DFT results

At the PBE+D2 level, AlIn3N4 [#215] shows a mixing energy relative to InN and AlN in the F-43m structure of 37.78 meV per atom.